First-principles data

r2SCAN+rVV10 gives an unsupported 6-cation-layer (111) slab cleaved from ferroelectric o-HfO₂ (Pca21) (polar axis c, 1×2 cell, with 2 × (OH⁻ added on the positive face and H⁺ added on the negative face), doped with 2 Y for Hf and 1 O vacancy per 90 Å² cell, dopants in the middle layers) (remark: not checked against measurements) a mean effective coordination number of Y of 7.15, a mean bond length of Y of 2.318 Å, a mean Bader charge of Y of 2.25 e, a shortest distance from Y to Y of 3.64 Å, a shortest distance from Y to O vacancy of 3.45 Å and a mean change in the bond vectors far from the dopants of 0.03 Å.
r2SCAN+rVV10 gives an unsupported 6-cation-layer (010) slab cleaved from ferroelectric o-Hf₀.₅Zr₀.₅O₂ (Pca21) (polar axis c, Hf and Zr in alternate planes, 2×1 cell, bare, doped with 2 Y for Hf and 1 O vacancy per 53 Å² cell, dopants in the second cation layer) (remark: not checked against measurements; includes a move of the O vacancy to the surface) a mean effective coordination number of Y of 6.75, a mean bond length of Y of 2.298 Å, a mean Bader charge of Y of 2.25 e, a shortest distance from Y to Y of 3.67 Å, a shortest distance from Y to O vacancy of 3.85 Å and a mean change in the bond vectors far from the dopants of 0.12 Å.